First-principles data

1. a-HfO2 with a surface OH coverage of 6.7 per nm², reaction [C7H5O2]* + Hf(NMe2)4 → NMe2* + [C7H5O2]Hf(NMe2)3* (Hf(NMe2)4 = tetrakis(dimethylamido)hafnium) at a full inhibitor layer of benzoic acid (bound by PhCOOH + OH* → C7H5O2* + H2O; 5.0 per nm²), 1.19 nm² supercell: optB88-vdW//r²SCAN+rVV10 (remark: not checked against measurements; from a constrained structure, not a true saddle; one patch of a glass that a learned potential made) transition-state energy relative to the separated reactants 5.72 eV, E_a from the adsorbed state 6.73 eV
2. bare TiN(100) surface, reaction [C5H8N]* + Ru(tmm)(CO)3 → [C5H8N]Ru(tmm)(CO)2* + CO (Ru(tmm)(CO)3 = tricarbonyl(trimethylenemethane)ruthenium) at a full inhibitor layer of pentanenitrile (bound by BuCN → C5H8N* + ½ H2; 2.8 per nm²), 1.78 nm² supercell: optB88-vdW//r²SCAN+rVV10 (remark: not checked against measurements) transition-state energy relative to the separated reactants 0.80 eV, E(adsorbed products) − E(separated reactants) 0.54 eV, ΔE_r for non-interacting reactants going to non-interacting products 0.39 eV
3. bare tungsten(110), reaction Zr(NMe2)4 → C8H23N4Zr* + H* (by C-H scission; Zr(NMe2)4 = tetrakis(dimethylamido)zirconium) at a full inhibitor layer of butanethiol (bound by BuSH → C4H9S* + ½ H2; 6.1 per nm²), 1.48 nm² supercell: r²SCAN+rVV10 (remark: not checked against measurements; from a constrained structure, not a true saddle) transition-state energy relative to the separated reactants 6.46 eV, E_a from the adsorbed state 6.93 eV, ΔE_TS, inhibited minus uninhibited surface, each at its best site 10.24 eV
4. bare Cu(111), reaction [C4H9S]* + AlH3(NMe3) → [C4H9S]AlH3* + NMe3 (AlH3(NMe3) = trihydrido(trimethylamine)aluminium) at a full inhibitor layer of butanethiol (bound by BuSH → C4H9S* + ½ H2; 6.1 per nm²), 1.48 nm² cell: r²SCAN+rVV10 (remark: not checked against measurements; a higher saddle may lie on the way) transition-state energy relative to the separated reactants 2.18 eV, E_a from the adsorbed state 2.43 eV
5. bare ruthenium(0001), reaction [C3H4F3S]* + Hf(NMe2)4 → NMe2* + [C3H4F3S]Hf(NMe2)3 (Hf(NMe2)4 = tetrakis(dimethylamido)hafnium) at a full inhibitor layer of CF3C2H4SH (bound by CF3C2H4SH → C3H4SF3* + ½ H2; 5.7 per nm²), less one molecule per cell,, 1.57 nm² supercell: optB88-vdW//r²SCAN+rVV10 (remark: not checked against measurements; a surface atom is drawn up, over an unknown barrier; from a constrained structure, not a true saddle; the reference layer relaxed to a lower form) transition-state energy relative to the separated reactants 4.47 eV, E_a from the adsorbed state 5.22 eV